{"formula": "La1 S2 Sc1", "sg": "R3̄m", "xc": "SevenNet-l3i5 (machine-learned potential)", "elastic constant C44 [GPa]": 58.97, "Poisson's ratio (Hill average)": 0.333, "longitudinal speed of sound in a polycrystal [km/s]": 5.482, "transverse speed of sound in a polycrystal [km/s]": 2.745, "elastic Debye temperature [K]": 331.1}
{"formula": "Hg1 Pb3 S2 Se2", "sg": "Pmm2", "xc": "BEEF-vdW", "volume [Å³ per atom]": 29.0}